Crystal	Space group	Case	Theory	Remark	Result
CuBiSe2	P3m1	-	PBE+D3	-	calculated band gap 0.00 eV
BaPtCd	P$\bar{6}$m2, No. 187	-	TPSS	-	formation energy -0.49 eV/atom
ZrGeSi2O8	C2	-4.5% biaxial strain in the (100) plane	DFT-PBEsol	-	longest distance from Zr to its first shell of neighbours 1.951 Å; strain normal to the (100) plane -0.368 %
Hf$_2$Zr$_2$N$_3$	R3m, No. 160	-	TPSS	-	density of states within about 0.2 eV of the Fermi level 0.638 states/eV per atom
Pt$_2$Ni$_2$GeSi$_3$	P4mm, No. 99	-	optB86b-vdW	-	density of states within about 0.2 eV of the Fermi level 0.278 states/eV per atom
LaAgO$_2$	R$\bar{3}$m, No. 166	+2% uniaxial strain along [0001]	PET-OMAD-S (machine-learned potential)	without LO-TO splitting	highest zone-center phonon frequency 542 cm-1
MgFeCr4O8	Imm2	-	SevenNet-0 (machine-learned potential)	doubtful	shear modulus (Hill average) 34.75 GPa; Young's modulus (Hill average) 96.94 GPa; Poisson's ratio (Hill average) 0.395; longitudinal speed of sound in a polycrystal 6.695 km/s; transverse speed of sound in a polycrystal 2.790 km/s; elastic Debye temperature 421.8 K
InNbO$_4$	P$\bar{4}$m2, No. 115	-	AM05	-	calculated band gap 2.02 eV